amorphous InGaZnO4 of low density (5.24 g/cm³), O atom (bonded to 2 Ga and 1 Zn at 1.82 to 1.94 Å), defect-free, quenched sample 8 | r2SCAN (remark: such values missed their lab check; a learned potential made the glass) | oxygen-17 quadrupolar coupling C_Q: 6.11 MHz | asymmetry parameter η of the electric field gradient tensor: 0.12